First-principles data

OH-terminated amorphous SiO2 (4.1 OH nm⁻²), reaction O-H* + SiMe2(nOct)(NMe2) → O-SiMe2(nOct)* + HNMe2 (SiMe2(nOct)(NMe2) = (dimethylamino)dimethyl(octyl)silane), surface cell area 2.90 nm² by r2SCAN+rVV10 (remark: one patch of a glass that a learned potential made; the slab has a lower form) -> r(Si–O) for the bond formed, product structure 1.67 Å